Simulation summary

According to LDA, the Ta_Mo defect (site 4 of 4) in Mo4IrPt3 [Pmm2] (25% Ta-doped) (remark: doubtful: the average over energy may be far from the value at the Fermi level itself, and can even change the other way) has a density of states within about 0.4 eV of the Fermi level of 0.644 states/eV per atom.
According to PBEsol, the Va_Zr^0 defect in cubic Laves phase ZrV2 (24 atoms/cell) has a density of states within about 0.4 eV of the Fermi level of 1.504 states/eV per atom.
According to r2SCAN, the Cd_In defect in body-centered tetragonal In (1/27 substitution) has a density of states within about 0.4 eV of the Fermi level of 0.417 states/eV per atom.
According to LDA, the As_Ge defect in Y4Ge3 [I-43d] (16.7% As-doped) has a density of states within about 0.4 eV of the Fermi level of 0.574 states/eV per atom.
According to PBEsol, the N_C defect in Zr2CS MAX phase (1/8 substitution) has a density of states within about 0.4 eV of the Fermi level of 0.237 states/eV per atom.
According to PBEsol, the Zr_Hf defect in TiHfCN [R3m] (1/7 substitution) has a density of states within about 0.4 eV of the Fermi level of 0.289 states/eV per atom.
At the r²SCAN+D4 level, the Mg_Ca^0 defect in C14 CaMg2 (36 atoms/cell) shows a density of states within about 0.4 eV of the Fermi level of 0.586 states/eV per atom.
According to PBE, HfZr3C2N2 [C2] has a density of states within about 0.4 eV of the Fermi level of 0.241 states/eV per atom and an energy of mixing from HfZr3N4 and HfZr3C4 in the I4/mmm structure of -57.57 meV/atom.
According to optB88-vdW, TaSiC2 [P3m1] has a density of states within about 0.4 eV of the Fermi level of 0.252 states/eV per atom.
According to PBE, a neutral Se vacancy in Nb2S2SeTe [P3m1] (24-atom cell) (remark: doubtful) has a density of states within about 0.4 eV of the Fermi level of 0.608 states/eV per atom.
At the PBEsol level, a neutral Ge vacancy (site 5 of 6) in Ge3C [P3m1] (32-atom cell) shows a density of states within about 0.4 eV of the Fermi level of 0.216 states/eV per atom.
According to PBEsol, a neutral Mg vacancy (site 3 of 4) in Mg7La [P4/mmm] (under +2% of biaxial strain in the (001) plane, 64-atom cell) has a density of states within about 0.4 eV of the Fermi level of 0.554 states/eV per atom.
At the r²SCAN+rVV10 level, the Vac_N^0 defect in hexagonal antiperovskite LiBa3N (30 atoms/cell) shows a density of states within about 0.4 eV of the Fermi level of 0.872 states/eV per atom.
According to r²SCAN+D3(BJ), MoVS4 [P-3m1] has a density of states within about 0.4 eV of the Fermi level of 0.149 states/eV per atom, a spin polarisation near the Fermi level of -34.18 % and a largest spin moment on one atom of 0.841 μB.
According to PBEsol, PbSiGeC [I2_12_12_1] has a density of states within about 0.4 eV of the Fermi level of 0.112 states/eV per atom and an energy of mixing from PbSiGe2 and PbSiC2 in the P-4m2 structure of 103.5 meV/atom.
According to vdW-DF2, the N_i^0 defect in Hf3Zr3C2N2 [P1] (30 atoms/cell) has a density of states within about 0.4 eV of the Fermi level of 0.388 states/eV per atom.
According to PBE, MoSi2-type Hf2Cu [I4/mmm] has a density of states within about 0.4 eV of the Fermi level of 0.592 states/eV per atom.
At the PBE level, In substituting for Zn in PdZnAl4 [I222] (under -1.2% of biaxial strain in the (100) plane, 1 in 4) shows a density of states within about 0.4 eV of the Fermi level of 0.341 states/eV per atom.
According to r2SCAN, the W_Cr^0 defect in WCr2P3 [P-6m2] (24 atoms/cell) has a density of states within about 0.4 eV of the Fermi level of 0.468 states/eV per atom.
According to PBEsol, the As_Sb^0 defect (site 1 of 2) in In3AsSb2 [P3m1] (24 atoms/cell) (remark: doubtful) has a density of states within about 0.4 eV of the Fermi level of 0.062 states/eV per atom.
At the LDA level, Nb2WMoS8 [P3m1] (remark: doubtful) shows a density of states within about 0.4 eV of the Fermi level of 0.351 states/eV per atom.
At the r2SCAN level, a two-dimensional crystal of HfSn2Te6 shows a density of states within about 0.4 eV of the Fermi level of 0.311 states/eV per atom.
According to PBE+D3(BJ), the Vac_Hf^0 defect (site 4 of 4) in Hf4S2Se3Te3 [P3m1] (36 atoms/cell) has a density of states within about 0.4 eV of the Fermi level of 0.179 states/eV per atom.
According to PBE+D3(BJ), TaMoS2Se2 [P3m1] has a density of states within about 0.4 eV of the Fermi level of 0.358 states/eV per atom.